* orthorhombic molybdenum tetraboride (MoB4) (Immm, #71): r2SCAN volume 8.5 Å³ per atom
* La2BiTe (R-3m), spin-orbit: if heavy: the Boltzmann equation for a metal (r2SCAN, scaled by Ziman's formula, with PBEsol's spin-orbit correction) phonon-limited resistivity at 77 K by Ziman's formula in r2SCAN, with any correction for spin-orbit coupling 5.71 μΩ cm
* cubic Zr6NbS8 (Fm-3m, #225): r2SCAN energy of formation -1.60 eV per atom
* tetragonal MgBe3Te4 (I-42m, #121), temperature: 300: r2SCAN lattice thermal conductivity along c at 300 K by the Boltzmann equation in r2SCAN 17.97 W/(m K)
* tetragonal Ba4PdP2 (I-42d, #122), temperature: 600, bands: hse06, carriers: electrons, doping: 19: perturbation theory (r2SCAN) electronic permittivity, as AMSET was given it 11.1
* Al2TaN3 (P3m1): r2SCAN energy of formation -1.32 eV per atom
* tetragonal CaY4PtAu9 (I4mm, #107): r2SCAN density 12.60 g/cm³, energy above competing phases 27 meV/atom, cohesive energy 4.56 eV/atom, states at Fermi level 0.36 per eV per atom
* rhombohedral CdGe6Te7 (R3m, #160): r2SCAN+rVV10 volume 26.9 Å³ per atom